{"formula": "non-crystalline germanium-selenium-sulfur (12 at.% Ge, 29 at.% Se and 59 at.% S)", "xc": "r2SCAN with HSE06's shift", "remark": "a learned potential made the glass", "refractive index at 1550 nm": 2.185}
{"formula": "amorphous Sb36As32Se32", "xc": "r2SCAN+rVV10", "remark": "a learned potential made the glass", "density [g/cm³]": 5.386, "Young's modulus [GPa]": 26.2, "mean coordination": 2.76, "formation energy [eV/atom]": -0.0222}
{"formula": "non-crystalline (Ti0.62Hf0.38)O2", "xc": "r2SCAN+rVV10", "remark": "a learned potential made the glass", "density [g/cm³]": 6.085, "Young's modulus [GPa]": 132, "mean coordination of the cations": 5.89, "mean bond length [Å]": 2.006, "formation energy [eV/atom]": -3.46}
{"formula": "non-crystalline Ba-Hf-Zr-O (cation ratio Ba:Hf:Zr = 40:30:30)", "xc": "DFT (r2SCAN)", "remark": "a learned potential made the glass", "static dielectric constant": 16.0}
{"formula": "amorphous Al38Si26Y24Hf12 oxide", "xc": "r2SCAN with HSE06's shift", "remark": "a learned potential made the glass", "calculated Tauc gap [eV]": 6.02, "refractive index at 633 nm": 1.777}
{"formula": "non-crystalline Ti/Ta-doped Al2O3 (13 cation % Ti and 5 cation % Ta)", "xc": "r2SCAN+rVV10", "remark": "a learned potential made the glass", "density [g/cm³]": 3.710, "Young's modulus [GPa]": 156, "mean coordination of the cations": 4.85, "mean bond length [Å]": 1.844, "formation energy [eV/atom]": -3.22}
{"formula": "non-crystalline germanium-tellurium-selenium-sulfur (22 at.% Ge, 44 at.% Te, 28 at.% Se and 6 at.% S)", "xc": "DFT (r2SCAN)", "remark": "a learned potential made the glass", "static dielectric constant": 18.3}
{"formula": "non-crystalline germanium-arsenic-selenium (34 at.% Ge, 15 at.% As and 51 at.% Se)", "xc": "r2SCAN with HSE06's shift", "remark": "a learned potential made the glass", "refractive index at 1550 nm": 3.008}
{"formula": "amorphous As34Ga27Se39", "xc": "r2SCAN with HSE06's shift", "remark": "a learned potential made the glass", "refractive index at 1550 nm": 3.038}
{"formula": "non-crystalline (Hf0.73Ti0.15Si0.12)O2", "xc": "r2SCAN+rVV10", "remark": "a learned potential made the glass", "density [g/cm³]": 7.696, "Young's modulus [GPa]": 128, "mean coordination of the cations": 5.96, "mean bond length [Å]": 2.046, "formation energy [eV/atom]": -3.55}
{"formula": "amorphous Sn38Zn29Al25Ga8 oxide", "xc": "r2SCAN+rVV10", "remark": "a learned potential made the glass", "density [g/cm³]": 5.526, "Young's modulus [GPa]": 121, "mean coordination of the cations": 5.05, "mean bond length [Å]": 1.977, "formation energy [eV/atom]": -2.08}
{"formula": "non-crystalline Al-Ba-Mg-O (cation ratio Al:Ba:Mg = 51:39:10)", "xc": "r2SCAN+rVV10", "remark": "a learned potential made the glass", "density [g/cm³]": 4.147, "Young's modulus [GPa]": 65.0, "mean coordination of the cations": 5.19, "mean bond length [Å]": 2.314, "formation energy [eV/atom]": -3.18}
{"formula": "non-crystalline germanium-silicon-selenium-sulfur (15 at.% Ge, 19 at.% Si, 54 at.% Se and 12 at.% S)", "xc": "r2SCAN with HSE06's shift", "remark": "a learned potential made the glass; this method failed a lab check: Tauc gap, between like materials", "calculated Tauc gap [eV]": 1.85}
{"formula": "amorphous copper-nickel-zirconium-boron (43 at.% Cu, 16 at.% Ni, 11 at.% Zr and 30 at.% B)", "xc": "DFT (r2SCAN)", "remark": "a learned potential made the glass", "density [g/cm³]": 7.583, "mean coordination": 11.4, "mean bond length [Å]": 2.462, "formation energy [eV/atom]": -0.101}
{"formula": "non-crystalline In-Sn-Ge-Ga-O (cation ratio In:Sn:Ge:Ga = 43:30:16:11)", "xc": "r2SCAN+rVV10", "remark": "a learned potential made the glass", "density [g/cm³]": 6.337, "Young's modulus [GPa]": 108, "mean coordination of the cations": 5.49, "mean bond length [Å]": 2.062, "formation energy [eV/atom]": -1.79}
{"formula": "non-crystalline tin-germanium-tellurium-selenium (13 at.% Sn, 37 at.% Ge, 29 at.% Te and 21 at.% Se)", "xc": "r2SCAN with HSE06's shift", "remark": "a learned potential made the glass; this method failed a lab check: Tauc gap, between like materials", "calculated Tauc gap [eV]": 0.511}
{"formula": "amorphous Hf73Si27 oxynitride with 48% N", "xc": "DFT (r2SCAN)", "remark": "a learned potential made the glass", "static dielectric constant": 18.9}
{"formula": "non-crystalline Al-Si-O (cation ratio Al:Si = 63:37)", "xc": "DFT (r2SCAN)", "remark": "a learned potential made the glass", "static dielectric constant": 6.73}
{"formula": "amorphous Zn62Sn30In8 oxide", "xc": "DFT (r2SCAN)", "remark": "a learned potential made the glass", "static dielectric constant": 13.7}
{"formula": "non-crystalline Zn-Al-Mg-O (cation ratio Zn:Al:Mg = 50:28:22)", "xc": "DFT (r2SCAN)", "remark": "a learned potential made the glass", "static dielectric constant": 10.4}
{"formula": "amorphous cobalt-nickel-boron (63 at.% Co, 21 at.% Ni and 16 at.% B)", "xc": "DFT (r2SCAN)", "remark": "a learned potential made the glass", "density [g/cm³]": 8.500, "mean coordination": 12.2, "mean bond length [Å]": 2.415, "formation energy [eV/atom]": 0.0492}
{"formula": "non-crystalline Hf-Zr-Y-O (cation ratio Hf:Zr:Y = 37:36:27)", "xc": "r2SCAN with HSE06's shift", "remark": "a learned potential made the glass", "calculated Tauc gap [eV]": 5.23, "refractive index at 633 nm": 2.097}
{"formula": "non-crystalline Zr-Sc-Al-Nb-O (cation ratio Zr:Sc:Al:Nb = 66:22:6:6)", "xc": "r2SCAN+rVV10", "remark": "a learned potential made the glass", "density [g/cm³]": 5.084, "Young's modulus [GPa]": 142, "mean coordination of the cations": 6.33, "mean bond length [Å]": 2.109, "formation energy [eV/atom]": -3.62}
{"formula": "non-crystalline Si25.3Al9.7B2.2O51.5N11.3", "xc": "r2SCAN+rVV10", "remark": "a learned potential made the glass", "density [g/cm³]": 2.588, "Young's modulus [GPa]": 109, "mean coordination of the cations": 4.00, "mean bond length [Å]": 1.682, "formation energy [eV/atom]": -2.56}